DFT results

## V3SiGe5 (space group C2)
r²SCAN results
average volume per atom: 14.1 Å³/atom

## Y6MnAs2 (space group P-62m)
MACE-MPA-0 (machine-learned potential) results
average volume per atom: 24.8 Å³/atom

## AgAu3Hg4SSe3 (space group #1)
PET-MAD-S 1.6 (machine-learned potential) results
average volume per atom: 26.4 Å³/atom

## Br6CsKPb2 (space group #38)
PET-MAD-S 1.6 (machine-learned potential) results
average volume per atom: 36.9 Å³/atom